DFT results

At the r²SCAN level, an O atom (bonded to 2 In and 1 Ga; 2.75 Å from the defect) at interstitial H (charge +1; as a hydroxyl; nearest metals Ga at 2.5 Å, Ga at 2.6 Å, Zn at 2.6 Å, In at 2.7 Å and Ga at 2.9 Å) in low-density a-InGaZnO4 (ρ = 5.24 g/cm³) (remark: not checked against measurements; a learned potential made the glass; without the cell's charged background, about 0.2 eV higher per unit of positive charge; with the core hole its sign may differ) shows an initial-state ΔBE(O 1s) vs. the O mean in the defect-free film of 0.34 eV and a change in the atom's initial-state O 1s binding energy on introducing the defect of 0.04 eV.